Simulation summary

gaseous W(SiMe3)F5, name: pentafluoro(trimethylsilyl)tungsten | G0W0@ωB97X-D3(BJ)//ωB97X-D3(BJ) (remark: not checked against measurements) | binding energy of occupied level 13 counted down from the HOMO, degenerate levels counted once 15.8 eV | binding energy of occupied level 14 counted down from the HOMO, degenerate levels counted once 15.9 eV | binding energy of occupied level 15 counted down from the HOMO, degenerate levels counted once 16.8 eV | binding energy of occupied level 16 counted down from the HOMO, degenerate levels counted once 16.9 eV | binding energy of occupied level 17 counted down from the HOMO, degenerate levels counted once 17.0 eV | binding energy of occupied level 18 counted down from the HOMO, degenerate levels counted once 17.7 eV
gaseous MoOCl(OtBu), name: (tert-butoxo)chlorooxomolybdenum | G0W0@ωB97X-D3(BJ)//ωB97X-D3(BJ) (remark: not checked against measurements) | binding energy of occupied level 13 counted down from the HOMO, degenerate levels counted once 13.6 eV | binding energy of occupied level 14 counted down from the HOMO, degenerate levels counted once 13.6 eV | binding energy of occupied level 15 counted down from the HOMO, degenerate levels counted once 13.7 eV | binding energy of occupied level 16 counted down from the HOMO, degenerate levels counted once 14.0 eV | binding energy of occupied level 17 counted down from the HOMO, degenerate levels counted once 14.1 eV | binding energy of occupied level 18 counted down from the HOMO, degenerate levels counted once 14.3 eV
gaseous Cr(C2H4)(CO)4, name: tetracarbonyl(ethylene)chromium | G0W0@ωB97X-D3(BJ)//ωB97X-D3(BJ) (remark: not checked against measurements) | binding energy of occupied level 13 counted down from the HOMO, degenerate levels counted once 16.6 eV | binding energy of occupied level 14 counted down from the HOMO, degenerate levels counted once 18.5 eV | binding energy of occupied level 15 counted down from the HOMO, degenerate levels counted once 19.2 eV | binding energy of occupied level 16 counted down from the HOMO, degenerate levels counted once 20.2 eV | binding energy of occupied level 17 counted down from the HOMO, degenerate levels counted once 24.9 eV | binding energy of occupied level 18 counted down from the HOMO, degenerate levels counted once 34.3 eV
gaseous MoCl5(NH2), name: amidopentachloromolybdenum | G0W0@ωB97X-D3(BJ)//ωB97X-D3(BJ) (remark: not checked against measurements) | binding energy of occupied level 13 counted down from the HOMO, degenerate levels counted once 18.4 eV | binding energy of occupied level 14 counted down from the HOMO, degenerate levels counted once 24.7 eV | binding energy of occupied level 15 counted down from the HOMO, degenerate levels counted once 25.4 eV | binding energy of occupied level 16 counted down from the HOMO, degenerate levels counted once 27.8 eV
gaseous InMe(O2CH), name: (formato)(methyl)indium | G0W0@ωB97X-D3(BJ)//ωB97X-D3(BJ) (remark: not checked against measurements) | binding energy of occupied level 13 counted down from the HOMO, degenerate levels counted once 24.2 eV | binding energy of occupied level 14 counted down from the HOMO, degenerate levels counted once 24.6 eV | binding energy of occupied level 15 counted down from the HOMO, degenerate levels counted once 24.7 eV | binding energy of occupied level 16 counted down from the HOMO, degenerate levels counted once 30.3 eV | binding energy of occupied level 17 counted down from the HOMO, degenerate levels counted once 33.3 eV
gaseous Ru(allyl)I(CO)2, name: (allyl)dicarbonyliodoruthenium | G0W0@ωB97X-D3(BJ)//ωB97X-D3(BJ) (remark: not checked against measurements) | binding energy of occupied level 13 counted down from the HOMO, degenerate levels counted once 17.2 eV | binding energy of occupied level 14 counted down from the HOMO, degenerate levels counted once 19.3 eV | binding energy of occupied level 15 counted down from the HOMO, degenerate levels counted once 19.5 eV | binding energy of occupied level 16 counted down from the HOMO, degenerate levels counted once 19.8 eV | binding energy of occupied level 17 counted down from the HOMO, degenerate levels counted once 22.5 eV | binding energy of occupied level 18 counted down from the HOMO, degenerate levels counted once 26.1 eV
gaseous IrMeCl2, name: dichloro(methyl)iridium | G0W0@ωB97X-D3(BJ)//ωB97X-D3(BJ) (remark: not checked against measurements) | binding energy of occupied level 13 counted down from the HOMO, degenerate levels counted once 13.7 eV | binding energy of occupied level 14 counted down from the HOMO, degenerate levels counted once 15.0 eV | binding energy of occupied level 15 counted down from the HOMO, degenerate levels counted once 15.2 eV | binding energy of occupied level 16 counted down from the HOMO, degenerate levels counted once 15.3 eV | binding energy of occupied level 17 counted down from the HOMO, degenerate levels counted once 15.6 eV | binding energy of occupied level 18 counted down from the HOMO, degenerate levels counted once 23.0 eV
gaseous WCl5(NCO), name: pentachloro(isocyanato)tungsten | G0W0@ωB97X-D3(BJ)//ωB97X-D3(BJ) (remark: not checked against measurements) | binding energy of occupied level 13 counted down from the HOMO, degenerate levels counted once 18.0 eV | binding energy of occupied level 14 counted down from the HOMO, degenerate levels counted once 19.1 eV | binding energy of occupied level 15 counted down from the HOMO, degenerate levels counted once 25.1 eV | binding energy of occupied level 16 counted down from the HOMO, degenerate levels counted once 25.9 eV | binding energy of occupied level 17 counted down from the HOMO, degenerate levels counted once 29.4 eV | binding energy of occupied level 18 counted down from the HOMO, degenerate levels counted once 34.9 eV